Computed values

* scheelite-type NaReO4, (001) face, 5.8 Å film: r2SCAN average distance from each atom to its closest neighbor 1.856 Å, distance between the top and bottom atomic planes of the slab 4.900 Å, minimum nearest-neighbour distance 1.729 Å
* ZrTaC2 (R-3m), (10-10) surface, 5.6 Å film: PBE average distance from each atom to its closest neighbor 2.083 Å, distance between the top and bottom atomic planes of the slab 4.465 Å, minimum nearest-neighbour distance 1.993 Å
* In2GaSe2S (No. 8), 2D sheet, 1 layer: PBE+D3(BJ) average distance from each atom to its closest neighbor 2.526 Å, geometric thickness (center to center of the outermost atoms) 5.451 Å, unit cell dimension a 3.883 Å, b-axis length 20.23 Å
* Ta2O5 (Cmmm), (010) surface, 19.7 Å film: PBE average distance from each atom to its closest neighbor 1.945 Å, distance between the top and bottom atomic planes of the slab 17.68 Å, minimum nearest-neighbour distance 1.894 Å
* SnSi3CGe3 (No. 8), (010) face, 3.8 Å film: PBE average distance from each atom to its closest neighbor 2.141 Å, distance between the top and bottom atomic planes of the slab 3.609 Å, minimum nearest-neighbour distance 1.787 Å
* InAlN2 (No. 31), (100) face, 8.2 Å film: PBEsol average distance from each atom to its closest neighbor 1.915 Å, distance between the top and bottom atomic planes of the slab 6.961 Å, minimum nearest-neighbour distance 1.790 Å
* SnGeO4 (I-4m2), (100) surface, 3.9 Å film: r2SCAN average distance from each atom to its closest neighbor 1.860 Å, distance between the top and bottom atomic planes of the slab 2.514 Å, minimum nearest-neighbour distance 1.774 Å
* Ni2AuAlSb2 (No. 160), (11-20) face, 8.3 Å film: PBEsol average distance from each atom to its closest neighbor 2.487 Å, distance between the top and bottom atomic planes of the slab 6.518 Å, minimum nearest-neighbour distance 2.367 Å
* Si2CGe (No. 156), (11-20) face, 8.7 Å film: PBE average distance from each atom to its closest neighbor 2.014 Å, distance between the top and bottom atomic planes of the slab 8.403 Å, minimum nearest-neighbour distance 1.825 Å
* BaCO3 (No. 62), (001) face, 17.7 Å film: LDA average distance from each atom to its closest neighbor 1.564 Å, distance between the top and bottom atomic planes of the slab 16.10 Å, minimum nearest-neighbour distance 1.277 Å
* TiIn (No. 123), (110) face, 4.2 Å film: PBEsol average distance from each atom to its closest neighbor 2.866 Å, distance between the top and bottom atomic planes of the slab 2.350 Å, minimum nearest-neighbour distance 2.776 Å
* 1T-HfS2 (No. 164), 2D sheet, 3 layers: PBE+D3(BJ) average distance from each atom to its closest neighbor 2.537 Å, geometric thickness (center to center of the outermost atoms) 14.45 Å, average spacing between neighboring layers 5.771 Å